Simulation summary

We ran r2SCAN on Li2ZnSiS2Te2 (space group C2) and found that its average Li-site bond length (4 nearest neighbors) is 2.575 angstrom.
We ran PBEsol on BaLiNiF6 (space group C2) and found that its average Li-site bond length (4 nearest neighbors) is 2.009 angstrom.